DFT results

Ti2Co3Zn (space group R-3m)
functional: BEEF-vdW
remark: without LO-TO splitting
highest Γ-point phonon frequency: 399 cm-1

ordered In0.5Ga0.5F3 (space group R-3)
functional: SevenNet-l3i5 (machine-learned potential)
formation energy: -2.62 eV atom⁻¹

Ir6Cu3AlIn2 (space group C2/m)
functional: r2SCAN
remark: without LO-TO splitting
highest Γ-point phonon frequency: 341 cm-1

MgNi2 (space group Pnma)
functional: PET-OMat-S (machine-learned potential)
bulk modulus B: 119 GPa

Pd5SnTe2 (space group I4/mmm), +2% biaxial strain in the (001) plane
functional: LDA (VWN)
average DOS within approximately ±0.2 eV of the Fermi level: 0.465 states/eV per atom

Al7NAs6 (space group R3m)
functional: PET-OMat-S (machine-learned potential)
formation energy: -0.43 eV atom⁻¹

HfSn2PtS8 (space group P3m1)
functional: TM
lowest photon energy hν with α ≥ 10 μm⁻¹: 1.891 eV
R at 589 nm: 36.18 %
589 nm refractive index: 3.843
absorption index k at 589 nm: 0.794
193 nm refractive index: 2.602
absorption index k at 193 nm: 1.922

U3RuRh2Sn3 (space group P-6)
functional: PBEsol+SOC
average DOS within approximately ±0.2 eV of the Fermi level: 1.677 states/eV per atom
largest local magnetic moment (spin contribution): 1.563 μB
largest absolute orbital contribution to an atom's magnetic moment: 2.200 μB

L12 TiPt3, -1% uniaxial strain parallel to [001]
functional: PET-OMAD-S (machine-learned potential)
energy relative to the unstrained structure: 1.091 meV/atom
stress along the uniaxial loading direction (positive for tension): -2.356 GPa

Ga3B3As4P2 (space group P3m1)
functional: PBEsol
formation energy: -0.03 eV atom⁻¹

Sn8S4SeTe3 (space group C2/m), -2% uniaxial strain parallel to [001]
functional: GAM
energy relative to the unstrained structure: 1.029 meV/atom
stress along the uniaxial loading direction (positive for tension): -0.589 GPa

FrAg2CuS2 (space group C2/m)
functional: HSE06
ρ_calc: 4.725 g/cm^3
mean NN distance: 2.507 Å
lattice parameter a: 9.847 Å
b: 6.012 Å
unit-cell parameter c: 6.728 Å
lattice angle β of the conventional cell: 91.72 deg

Sr5PbS6 (space group P-31m)
functional: PBEsol
harmonic mean of the directional hole effective masses: 0.592 m_0
Hill shear modulus: 29.83 GPa
E_Hill: 75.27 GPa
C11: 85.07 GPa
C12: 38.09 GPa

Fe3CoSi4 (space group R3), ε_biax = +3.6% in the (0001) plane
functional: OFR2
net spin moment: 0.38 μ_B/atom

LaIrPtSi2 (space group P4/nmm)
functional: r2SCAN
bulk modulus B: 166 GPa

Mg5TaO6 (space group C2/m)
functional: PET-OMat-S (machine-learned potential)
Hill shear modulus: 29.09 GPa
E_Hill: 81.59 GPa
Poisson's ratio from the Hill-averaged bulk and shear moduli: 0.402
polycrystalline longitudinal elastic wave velocity vl: 5.762 km s⁻¹
shear sound speed (polycrystalline): 2.329 km s⁻¹
elastic-constant Debye temperature TD: 361.1 K

LuScTa2O8 (space group P2), ε_biax = -0.75% in the (100) plane
functional: LAK
remark: doubtful
harmonic mean of the directional hole effective masses: 2.353 m_0

In3As2Sb (space group P-3m1), +2.4% uniaxial strain parallel to [0001]
functional: r2SCAN
lattice parameter a: 4.036 Å
unit-cell parameter c: 10.63 Å
ρ_calc: 6.821 g/cm^3
mean NN distance: 2.865 Å
minimum first-shell coordination distance d_min of Sb: 3.115 Å
longest Sb–X distance (X = first-shell neighbor): 3.115 Å

β-Mn2V2O7 (space group C2/m), -0.8% biaxial strain in the (001) plane
functional: GAM
net spin moment: 0.91 μ_B/atom

SbTeSe4 (space group C2/c)
functional: r2SCAN+D3(BJ)
ρ_calc: 5.829 g/cm^3
mean NN distance: 2.791 Å
lattice parameter a: 13.43 Å
b: 7.774 Å
unit-cell parameter c: 12.54 Å
lattice angle β of the conventional cell: 100.4 deg

TaO2 (space group Fm-3m)
functional: v2-sregTM
average DOS within approximately ±0.2 eV of the Fermi level: 1.451 states/eV per atom
Fermi velocity averaged over the Fermi surface: 1.788 10⁵ m/s

Ge3S2Se2Te2 (space group P3m1)
functional: vdW-DF
average DOS within approximately ±0.2 eV of the Fermi level: 0.520 states/eV per atom

TaMoS2Se2, sheet, uniaxial strain εxx = +4%, x ∥ shortest lattice vector
functional: HSE06
remark: doubtful
workfunction: 6.07 eV

Cd2HgZnS4 (space group Cm)
functional: WC
average electron effective mass: 0.11 m_0

Lu2NbVO8 (space group C2), at 1.5 gigapascals
functional: HSE06
calculated bandgap energy: 4.16 eV

Tl2Se (space group P-3m1)
functional: optPBE-vdW
V/N: 35.0 Å³ per atom

MnGa4 (space group Im-3m)
functional: PBEsol
net spin moment: 0.00 μ_B/atom

Au5Al (space group P4/mmm), ε_biax = +0.8% in the (001) plane
functional: PBEsol
average DOS within approximately ±0.2 eV of the Fermi level: 0.288 states/eV per atom
energy relative to the unstrained structure: 1.019 meV/atom
average in-plane normal stress (+ tensile, − compressive): 1.222 GPa

C8H8N2O2 (space group C2/c), at 3 gigapascals
functional: r2SCAN+D3(BJ)
longest C–X distance (X = first-shell neighbor): 1.446 Å
ΔV/V: -12.52 %

Rb2TeCl4I2 (space group I4/m), same cell size and shape as Cs2TeCl4I2
functional: HSE06
calculated bandgap energy: 2.78 eV

RbCuC2 (space group P42/mmc)
functional: LDA
remark: doubtful: it relaxed to a cell whose proportions differ from the given one's by over 8%
average electron effective mass: 0.33 m_0

Sc5Ga4 (space group C2/m)
functional: PBEsol
elastic-constant Debye temperature TD: 338.5 K